First-principles data

Calculations on Nb2Mo2WAl (Cm) with revTPSS (remark: doubtful: it includes the strain energy of another functional's geometry) yield a formation energy referenced to the C2/m phases of Mo₄WAl and Nb₄WAl of 4.709 meV per atom. With EV93, we obtain for the (112̄0) Al₃AgNiPt surface (No. 156) (4.3-Å-thick slab) a work function of 4.11 eV. Calculations on a Zn dopant on a Cu site in Cu₂ScMg (No. 123) (on 1 of 16 sublattice sites) with PBEsol yield a substitutional energy of -0.15 eV. With HSE06, we obtain for TiCs₂Br₅I (No. 107) a computed widest gap in the density of states around EF of 2.276 eV and a computed E_LUMO − E_HOMO of 2.276 eV. With PET-OMat-S (machine-learned potential), we obtain for a neutral Hf-site vacancy (site 2 of 3) in NbHf₆C₇ (No. 166) (42-atom supercell, referenced to the pure elements) a formation energy E_f of 8.87 eV. Calculations on the (001) InCa₃N₃ surface (No. 63) (10.0-Å-thick slab) with HSE06 yield a surface energy σ of 0.61 J m-2. With SevenNet-l3i5 (machine-learned potential), we obtain for PbSn₄In₃Co₄ (No. 38) a volume per atom of 19.1 Å³ per atom. Calculations on a neutral O-site vacancy in HfSiO₄ (No. 141) (36-atom supercell, referenced to the pure elements) with r2SCAN yield a formation energy E_f of 6.26 eV. Calculations on Al₂Zn₂Mg₇ (No. 12) with PBEsol yield an incompressibility of 49 GPa. Calculations on Cd substituting for In in La3Rh2In3 (P31m) (1 in 9) with r2SCAN+D3(BJ)-ATM+SOC (remark: doubtful: it includes the strain energy of another functional's geometry) yield a substitutional energy of 0.40 eV. Calculations on the (001) WTiSi₄ surface (No. 12) (14.1-Å-thick slab) with optPBE-vdW (remark: doubtful: it includes the strain energy of another functional's geometry) yield a surface energy σ of 1.30 J m-2. Calculations on BiSb3Se6 (Cm) with SCAN yield a computed E_LUMO − E_HOMO of 0.187 eV. Calculations on Ti₅Si₄ (No. 92) with HSE06 yield a density of states N(E) averaged over approximately EF ± 0.4 eV of 0.452 states/eV per atom. Calculations on the (100) Sn₃IrLa surface (No. 107) (7.1-Å-thick slab) with PBEsol yield a work function of 4.16 eV. Calculations on the (101̄0) GaMg₂ surface (No. 189) (6.7-Å-thick slab) with HSE06 yield a computed E_gap of 0.00 eV. Calculations on Pd₅Ag₃Pt₂Nb₂ (No. 8) with SCAN+rVV10 (remark: doubtful: it includes the strain energy of another functional's geometry) yield a formation energy of -0.32 eV per atom. With HSE06, we obtain for the (110) surface of SrSiAs2 (I-42d) (5.0 Å film) a computed E_gap of 1.82 eV. With r2SCAN50, we obtain for Hg₃BeTe₄ (No. 38) a computed E_gap of 2.86 eV. With PBEsol, we obtain for an I dopant on a Te site in HgCdMg₂Te₄ (No. 82) (on 1 of 16 sublattice sites) (remark: doubtful) a substitutional energy of 0.23 eV. Calculations on a Bi dopant on a Si site in SiO₂ (No. 122) (on 1 of 16 sublattice sites) with LDA yield a computed widest gap in the density of states around EF of 3.982 eV and a computed E_LUMO − E_HOMO of 0.366 eV. When undoped SiO2 (amorphous, fused silica) is measured, the band gap is 9.0 eV (298 K). Calculations on the (112̄0) TlKO₂ surface (No. 166) (5.2-Å-thick slab) with SevenNet-0 (machine-learned potential) yield a surface energy σ of 0.52 J m-2. With r2SCAN+rVV10, we obtain for a Cu dopant on a Si site in B2 FeSi (on 1 of 16 sublattice sites) a density of states N(E) averaged over approximately EF ± 0.4 eV of 0.229 states/eV per atom. Calculations on In₂Ti₃ (No. 166) with TM yield a density of states N(E) averaged over approximately EF ± 0.2 eV of 0.853 states/eV per atom, an electron spin polarization in an energy window around EF of -30.07 % and a maximum local spin moment of 0.622 μ_B. Calculations on the (010) Al₂GaAs₂Sb surface (No. 44) (6.2-Å-thick slab) with HSE06 yield a surface energy σ of 0.84 J m-2. With WC, we obtain for a Ga dopant on an Al site (9-fold site) in Al₃Pd (No. 62) (on 1 of 24 sublattice sites) a density of states N(E) averaged over approximately EF ± 0.4 eV of 0.265 states/eV per atom. With DD-r2SCANH, we obtain for a neutral Al-site vacancy in AlBrI₂ (No. 8) (supercell size: 36 atoms) (remark: doubtful) a total spin magnetic moment of the cell of 1 μ_B. With PET-OMAD-S (machine-learned potential), we obtain for TaAu5 (C2/m) a formation energy of -0.03 eV per atom. Calculations on the (100) Al₅Ni₂TaTi₂ surface (No. 127) (12.9-Å-thick slab) with r2SCAN yield a mean distance to the closest neighbouring atom of 2.472 Å, a slab thickness d between the centres of the outermost atoms of 12.20 Å and a minimum atomic pair distance r_min of 2.281 Å. With PBEsol+U, we obtain for a neutral Gd-site vacancy in Ru₃GdB₂ (No. 191) (supercell size: 36 atoms) a density of states N(E) averaged over approximately EF ± 0.4 eV of 0.823 states/eV per atom, an electron spin polarization in an energy window around EF of 2.50 %, a total spin magnetic moment of the cell of 33.94 μ_B and a maximum local spin moment of 6.915 μ_B. With PBEsol, we obtain for MnCo3Ga2 (Cmmm) a formation energy of -0.24 eV per atom. Calculations on the (010) ZnCdMg₂Se₄ surface (No. 8) (10.4-Å-thick slab) with r2SCAN yield an E_vac − E_CBM of 3.61 eV. With r2SCAN, we obtain for V substituting for Nb in NbPdSi (Pnma) (12.5% V) a density of states N(E) averaged over approximately EF ± 0.4 eV of 0.552 states/eV per atom.